DFT results

1. amorphous InGaZnO4 quenched at 3 K/ps, O atom (bonded to 1 In, 1 Ga and 1 Zn; to 2 In, 1 Ga and 1 Zn without the defect; 2.66 Å from the defect) at an O vacancy (charge 0; the missing O was bonded to 1 In, 1 Ga and 2 Zn; nearest metals Zn at 1.4 Å, Zn at 1.7 Å, In at 2.3 Å, Ga at 2.7 Å and Ga at 3.1 Å): DFT-r2SCAN (remark: not checked against measurements; a learned potential made the glass; includes a lasting rearrangement of the glass; with the core hole its sign may differ) initial-state O 1s binding-energy shift (relative to its element's mean in the defect-free film) -0.22 eV, initial-state O 1s binding-energy shift (relative to the same atom without the defect) -0.26 eV